Q: What does DFT (r2SCAN) give for PdAsPO$_{6}$ [P312]?
A: The density is 5.72 g/cm³, the energy above competing phases is 109 meV/atom and the cohesive energy is 4.42 eV/atom.

Q: What does DFT (r2SCAN) give for ZnRhF$_{7}$ [Imma]?
A: The density is 3.82 g/cm³, the energy above competing phases is -6 meV/atom and the cohesive energy is 3.35 eV/atom.